Sc4Pd2Al (R-3m, No. 166) was studied in PET-OMat-S (machine-learned potential), where its bulk modulus B_0 equals 80 GPa.

Ni3Co (P6_3/mmc, No. 194) was studied in r2SCAN, where its bulk modulus B_0 equals 221 GPa.

CaCoSb2 (P4/nmm, No. 129) was studied in PBEsol, where its bulk modulus B_0 equals 57 GPa.

Within r2SCAN, In4SiCS2 (I-42m, No. 121) is found to have a bulk modulus B_0 of 69 GPa.

Within PBEsol, Ti3PdAl2 (Cmmm) is found to have a bulk modulus B_0 of 136 GPa.

Within PBEsol, Pd4Pt2Ge3 (Amm2, No. 38) is found to have a bulk modulus B_0 of 192 GPa.

Within MACE-MPA-0 (machine-learned potential), Mn3Co2IrSi6 (C2/m, No. 12) is found to have a bulk modulus B_0 of 247 GPa.

Within SevenNet-0+D3(BJ) (machine-learned potential), Cs2Pt3S4 (Fmmm, No. 69) is found to have a bulk modulus B_0 of 20 GPa.

Within MACE-MPA-0 (machine-learned potential), V4In2CN (P-3m1, No. 164) is found to have a bulk modulus B_0 of 139 GPa.

Within MEAM (force field), FePd5 (Cmmm) is found to have a bulk modulus B_0 of 181 GPa.

CaPt3PdB (P6/mmm, No. 191) was studied in PBEsol, where its bulk modulus B_0 equals 173 GPa.

Within EAM (force field), Co21Ni2Pt (Immm) is found to have a bulk modulus B_0 of 178 GPa.

Within PET-OMAD-S (machine-learned potential), Mg6Pd5Sn (Immm, No. 71) (remark: doubtful: it relaxed to a cell whose proportions differ from the given one's by over 8%) is found to have a bulk modulus B_0 of 89 GPa.

Within r2SCAN, LaIrZn (Imma, No. 74) is found to have a bulk modulus B_0 of 117 GPa.

Within SevenNet-l3i5 (machine-learned potential), SrAu2Ag2 (I4/mmm, No. 139) is found to have a bulk modulus B_0 of 68 GPa.

Zr2MnRh (P4/mmm, No. 123) was studied in MACE-MPA-0 (machine-learned potential), where its bulk modulus B_0 equals 136 GPa.

Within MACE-MPA-0 (machine-learned potential), LaY4As5 (C2/m, No. 12) is found to have a bulk modulus B_0 of 72 GPa.

NbW2Rh3Al6 (Cmmm, No. 65) was studied in PET-OMat-S (machine-learned potential), where its bulk modulus B_0 equals 171 GPa.

Pt5NiGe4 (Amm2, No. 38) was studied in PBEsol, where its bulk modulus B_0 equals 186 GPa.

Mo2SSe2Te (Cm, No. 8) was studied in PET-OMAD-S+D3(BJ) (machine-learned potential), where its bulk modulus B_0 equals 69 GPa.

Within SG4, Li6TaNb4VCo6Al6 (P1, No. 1) is found to have a bulk modulus B_0 of 137 GPa.

ordered Mg0.5Hg0.5Se (Cm, No. 8) was studied in r2SCAN, where its bulk modulus B_0 equals 49 GPa.

Na5AuBrCl3 (Cm) was studied in PET-MAD-S 1.6 (machine-learned potential), where its bulk modulus B_0 equals 25 GPa.

Within PET-OMat-S (machine-learned potential), Cs2MgCdAs2 (P-4m2) is found to have a bulk modulus B_0 of 18 GPa.

Within SevenNet-0 (machine-learned potential), NaHf3O6 (Cm) is found to have a bulk modulus B_0 of 132 GPa.

CaIrAlGa5 (P4mm, No. 99) was studied in SevenNet-0 (machine-learned potential), where its bulk modulus B_0 equals 71 GPa.

Within PET-OMat-S (machine-learned potential), NiCuTe (P4/nmm, No. 129) is found to have a bulk modulus B_0 of 97 GPa.

Within PET-OMat-S (machine-learned potential), CoAl3 (P6_3/mmc, No. 194) is found to have a bulk modulus B_0 of 124 GPa.

Within PBEsol, Ba2UMnS6 (Fm-3m, No. 225) is found to have a bulk modulus B_0 of 66 GPa.

Within SevenNet-l3i5 (machine-learned potential), Ca2PtAu (P2_1/m, No. 11) is found to have a bulk modulus B_0 of 55 GPa.

Hf8AlGa3S2 (P1, No. 1) was studied in PET-OMAD-S (machine-learned potential), where its bulk modulus B_0 equals 121 GPa.

Within PBEsol, La3PAs2 (Immm, No. 71) is found to have a bulk modulus B_0 of 72 GPa.